DFT results

With DFT-r2SCAN, we obtain for mode I cleavage on (111) in hafnium nitride (Fm3̄m, no. 225) (complementary N- and Hf-terminated surfaces, initial interplanar distance 1.31 Å at the cleavage plane) a dangling-bond density of the as-cut surface of 33.9 per nm² and a longitudinal stiffness coefficient C_nnnn along the plane normal n of 468 GPa.
With r2SCAN+rVV10, we obtain for SnSSe (Se/Sn/S, bottom to top) atop monolayer SnS₂, AbC BaC stacking (stacking listed bottom to top, anions in uppercase, layers strained to a common in-plane lattice constant) (remark: not checked against measurements) an E − E(AbC AcB) of 0.69 meV per unit cell, an interlayer distance between facing atomic planes of 3.136 angstrom, a dipole potential step (upper vacuum relative to lower vacuum) of -258.7 mV, an interlayer shear mode (SM) frequency for rigid layers of 17.2 cm^-1, an interlayer breathing mode frequency in the rigid-layer approximation of 30.5 cm^-1 and a transferred electron density Δn (bottom layer → top layer) of -1.63 ×10¹² cm⁻².
With rev-vdW-DF2, we obtain for atomic iodine adsorbed on rhodium (111) with fluorine preadsorbed at 9.9 atoms/nm² (lateral cell area: 1.01 nm²) (remark: this method missed its lab check on clean surfaces) a chemisorption or physisorption energy (negative if bound) of -2.95 eV and an adsorption energy penalty vs. the clean surface (positive = weaker binding) of 0.44 eV.
With r2SCAN with HSE06 band edges, we obtain for substitutional Cr on the Mg site (CrMg) in ordered Mg₀.₁₂₅Zn₀.₈₇₅Se (F4̄3m, no. 216) (alloy with ordered site occupancies) (remark: a charge may not be stable; this method missed its lab check) a highest stable defect charge state of 2 e.
With ωB97X-D3(BJ), we obtain for the transition state of the gas-phase protolysis Pt(CH3)2CpI + HI → Pt(CH3)CpI2 + CH4 (step 2 of 2 on the singlet surface) a distance between the H and C atoms that become bonded in the reaction of 1.12 angstrom and a Mayer bond order of the H–C bond formed in the reaction of 0.81.
With PBE0-D3(BJ) on r2SCAN+rVV10 geometries, we obtain for the reaction Si-O + NH3 → Si-NH2 + H-O of one molecule with one Si-O bond in reduced-density amorphous SiO₂ (search over bonds of this kind, lowest result) (remark: barely checked against measurements; the glass is a bond-switching model; probably about 0.2 eV too low, to judge by coupled cluster on molecules) an ETS (vs. free gas + empty glass) of 0.57 eV.
Calculations on a gain peak (mostly the scissor of NH2 bonded to Mo and N) in the infrared difference spectrum (after less before, reacting groups only, field normal to the surface, 20 cm-1 line width) of the step N2H4 → NHNH2* + H* (N2H4 dissociates at a bond to H) on Mo(110)-(2×1)-O with O in threefold hollows at half-monolayer coverage (A_cell = 1.1 nm²) with r2SCAN+rVV10 (remark: not checked against measurements; the product may have lower forms) yield an IR intensity increase ΔI per cell, as one line of the same peak height of 18 km/mol.
With HISS, we obtain for model 2 of the a-SiO₂/a-InGaZnO₄ interface with a nearby O vacancy and added F (at a depth of 5.7 Å in amorphous SiO₂ from interface 2) (remark: one site in one model; a lower state of another sort isn't counted; not checked against measurements) an Eb(F) at EF = EV of a-InGaZnO₄ (vs. free F atom, Eb > 0 means bound) of 3.69 eV and a dissociation energy for release of a free F atom, EF at midgap of a-InGaZnO₄ of 5.46 eV.
Calculations on an O atom (bonded to 2 In, 1 Ga and 1 Zn; 3.25 Å from the defect) at interstitial H (charge -1; as a hydroxyl; nearest metals Zn at 2.4 Å, Zn at 2.5 Å, In at 2.7 Å, In at 2.9 Å and In at 3.0 Å) in a-InGaZnO (In:Ga:Zn = 2:1:2) with HSE06 on r2SCAN geometries (remark: such values missed their lab check; a learned potential made the glass; it may ionize in a larger cell; metals trap two of the electrons, and in HSE06 such forms are almost never as stable as charge +1; includes a lasting rearrangement of the glass; the sign means little, as η is near 1) yield a NQCC C_Q for ¹⁷O of 1.93 MHz.
With rev-vdW-DF2, we obtain for CH₂CO* → CH₂* + CO* on Al/Ru-terminated RuAl(110) (remark: not checked against measurements) an energy of reaction with all species adsorbed separately of -0.60 eV.
Calculations on C on N's site next to Si on B's site in h-BN (P63/mmc) (at the measured lattice, charge 0, atom: Si with 1 C at 1.64 Å and 2 N at 1.64 Å, part of the defect) with PBEsol ΔSCF on r2SCAN geometries (remark: such values missed their lab check; the frozen core may make Si's shifts 10 to 20% too large) yield a Si 2p BE shift referenced to the silicon-on-boron defect with charge +1 of -2.23 eV.
Calculations on Si₃Ge:In (P-4m2, [In] = 3.8×10²⁰ cm⁻³, 3.12% of Ge sites) (atomically ordered alloy, neutral dopants on a regular lattice, r2SCAN cell of the dopant-free crystal, SOC off) with TASK on r2SCAN geometries (remark: the same calculation in HSE06 missed its lab check) yield a calculated Δ(EC − EV) on doping for the host-like band edges of -0.108 eV.
Calculations on Cr on La's site in hexagonal La2O3 (P-3m1) (charge -1, spin 2, about C1 symmetry, nucleus: La with 7 O at 2.34 to 2.96 Å, 3.98 Å from the atom with the most spin) with DD-PBE0 on HSE06 geometries (remark: hardly checked against measurements for such a metal; the isotropic part lacks core polarization) yield an isotropic hyperfine constant a_iso of ¹³⁹La of 2.52 MHz and an anisotropic HF constant b of ¹³⁹La (defined by A∥ = a + 2b) of 0.21 MHz.
Calculations on a surface Al atom (bonded to 3 N and F; 1.8 Å below the adsorbate-free surface's top heavy atom; Al-N 1.86 to 1.93 Å, Al-F 1.90 Å) beside intact adsorbed AlCl3 on AlN(0001) with 0.75 F per top-layer Al atom (coverage = 1.00/nm2) with PBEsol ΔSCF on r2SCAN+rVV10 geometries (remark: its lab check passed, but had no case like this; the slab has an unscreened polarization field; partly dissociated, with a bond stretched by over 18%; the slab's own field lowers the top's lines by roughly 0.55 eV against the substrate's; at best metastable, as a reacted form is lower; a bond of the surface opens) yield a ΔEB(Al 2p3/2) relative to the substrate line of 0.79 eV.
With DFT-r2SCAN, we obtain for ZnTe (F-43m) with Na on 1.56% of the Zn sites (2.8×10²⁰ cm⁻³) (periodic array of neutral dopants, at the undoped r2SCAN+rVV10 lattice, no spin-orbit coupling) (remark: the same calculation in HSE06 missed its lab check) a shift of the absorption edge to higher energy of 0.173 eV, an optical effective mass of holes m*_opt of 0.567 m_e and an unscreened free-carrier plasma energy of 0.822 eV.
Calculations on the reaction O-H* + SiH2Cl2 → O-SiH2Cl* + HCl (first ligand exchange) on chlorinated α-Al₂O₃(0001) (5.1 nm⁻² terminal Cl, 5.1 nm⁻² bridging OH) (lateral cell size 1.37 nm²) with transition-state theory on rev-vdW-DF2//r2SCAN+rVV10 (remark: r2SCAN+rVV10 missed its lab check on barriers) yield a log10 of the reaction rate per free site (s⁻¹) from the gas phase at 1 Torr and 100 °C of -23.7, a log10 of the reaction rate per free site (s⁻¹) from the gas phase at 1 Torr and 200 °C of -18.7, a log10 of the reaction rate per free site (s⁻¹) from the gas phase at 1 Torr and 300 °C of -15.4, a log10 of the reaction rate per free site (s⁻¹) from the gas phase at 1 Torr and 400 °C of -13.0, a log_10 k(100 °C) for barrier crossing by the adsorbed reactant (k in s⁻¹) of -14.8 and a log_10 k(200 °C) for barrier crossing by the adsorbed reactant (k in s⁻¹) of -9.3.